DFT results

SrTiPd2 (P4/mmm, tetragonal) was studied in r²SCAN (remark: metallic, and in good metals electrons carry most of the heat), where its bulk over shear modulus equals 2.69, its longitudinal sound speed equals 4.20 km/s, its transverse sound speed equals 2.10 km/s, its mean sound speed equals 2.35 km/s, its Debye temperature equals 258 K and its minimum lattice thermal conductivity equals 0.63 W/(m K). Y6Sb3As2Se (C2/m, monoclinic) was studied in r2SCAN+rVV10 (remark: metallic, and in good metals electrons carry most of the heat), where its bulk over shear modulus equals 1.52, its longitudinal sound speed equals 4.90 km/s, its transverse sound speed equals 2.90 km/s, its mean sound speed equals 3.21 km/s, its Debye temperature equals 320 K and its minimum lattice thermal conductivity equals 0.66 W/(m K). Within r2SCAN+U, Ca2CrF6 (P2_1/c, monoclinic) is found to have a bulk over shear modulus of 2.80, a longitudinal sound speed of 4.54 km/s, a transverse sound speed of 2.23 km/s, a mean sound speed of 2.51 km/s, a Debye temperature of 294 K and a minimum lattice thermal conductivity of 0.78 W/(m K). Ti6In2N (I4/mmm, tetragonal) was studied in r²SCAN (remark: metallic, and in good metals electrons carry most of the heat), where its bulk over shear modulus equals 2.01, its longitudinal sound speed equals 6.05 km/s, its transverse sound speed equals 3.31 km/s, its mean sound speed equals 3.69 km/s, its Debye temperature equals 435 K and its minimum lattice thermal conductivity equals 1.1 W/(m K).